Within PET-MAD-S 1.6 (machine-learned potential), Li7 Mg1 (Im-3m, no. 229) is found to have a ΔHf of -0.01 eV atom⁻¹.

Within r2SCAN+D4, a freestanding sheet of Bi1 Sb1 Se1 Te2 (C2/m, no. 12) (1 layer) (remark: doubtful: it includes the strain energy of another functional's geometry) is found to have a ΔHf of -0.22 eV atom⁻¹.

Within PBEsol, Ge2Sb2Se2Te3 (Cm) is found to have a ΔHf of -0.11 eV atom⁻¹.

A sheet of Sb2Te3 (R-3m) (1 layer) was studied in r2SCAN (remark: doubtful: it includes the strain energy of another functional's geometry), where its ΔHf equals -0.11 eV atom⁻¹.

S2 Se2 Te1 Zn5 (R3m, no. 160) was studied in MACE-MPA-0 (machine-learned potential), where its ΔHf equals -0.68 eV atom⁻¹.

Within PBEsol, C2 Ge4 Si1 Sn3 (Cm, no. 8) (remark: doubtful: it includes the strain energy of another functional's geometry) is found to have a ΔHf of 0.46 eV atom⁻¹.

Zr2TaAu (Ama2) was studied in PBEsol, where its ΔHf equals -0.29 eV atom⁻¹.

In2 N5 Sc3 (R-3m, no. 166) was studied in PBEsol, where its ΔHf equals -1.19 eV atom⁻¹.

As3 Br2 Cl1 Mn2 P2 (Cm, no. 8) was studied in rev-vdW-DF2, where its ΔHf equals -0.25 eV atom⁻¹.

Cd5 S3 Se2 (R3m, no. 160) was studied in SevenNet-l3i5 (machine-learned potential), where its ΔHf equals -0.64 eV atom⁻¹.

TiGeSi (F222) was studied in SevenNet-l3i5 (machine-learned potential), where its ΔHf equals -0.49 eV atom⁻¹.

TaNbC2 (P-6m2) was studied in BLYP (remark: doubtful: it includes the strain energy of another functional's geometry), where its ΔHf equals -0.62 eV atom⁻¹.

Cs1 K1 S3 (Cmc21, no. 36) was studied in PBEsol+D3, where its ΔHf equals -1.19 eV atom⁻¹.

A freestanding sheet of Mo1 Te4 W1 (Pmn21, no. 31) (1 layer) was studied in optB88-vdW (remark: doubtful: it includes the strain energy of another functional's geometry), where its ΔHf equals 0.02 eV atom⁻¹.

Y4SbAsS3 (P-6m2) was studied in PBEsol, where its ΔHf equals -1.60 eV atom⁻¹.

Within LDA, Hf1 Ti2 (C2/m, no. 12) is found to have a ΔHf of 0.03 eV atom⁻¹.